DFT results

Y on the Ge site neighboring F on the O site (Y(Ge)–F(O)) in α-quartz germania in #152 (charge -2, atom: O with 1 Ge at 1.70 Å and 1 Y at 2.12 Å, 2.1 Å from the defect) was studied in PBEsol ΔSCF on r²SCAN geometries (remark: such values missed their lab check), where its change in oxygen 1s binding energy from its perfect-crystal value equals -2.66 eV. Within RPBE//rev-vdW-DF2, the elementary step SiH(CH₃)₃* → SiH(CH₃)₂* + CH₃* on Ir(111) in the presence of 7.8 preadsorbed CH₃ per nm² (surface cell area 1.03 nm²) (remark: only an estimate, as no saddle converged; the reactant is unbound in this method, so this means little) is found to have an activation barrier relative to the adsorbed reactant of 3.69 eV.